1. Mn at the Σ13 (510)[001] symmetric tilt grain boundary in bcc Mo, 1 solute atom per 0.76 nm²: DFT-r2SCAN (remark: not checked against measurements) surface binding energy of the solute relative to a substitutional site in bulk Mo, negative for binding, at the most stable site on either fracture surface -1.39 eV
2. In at the Mo/β-Si3N4 coincidence phase boundary, (110) plane of Mo against (0001) plane of β-Si3N4, one solute per 1.05 nm² of interface, lattice-matched at 15:2 surface cells with a 19.5° twist, mismatch strain of 3.6% and 1.5% taken up by Si3N4: DFT-r2SCAN (remark: not checked against measurements; an idealized interface, with no sites tried inside the Si3N4; the fracture surfaces are metastable; the parted face has a broken bond, near which the guest sits; includes a transfer of charge that parted faces wouldn't have) surface segregation energy E_seg^surf relative to substitution in bulk Mo, solute on the Si3N4 fracture surface (negative if bound) -2.54 eV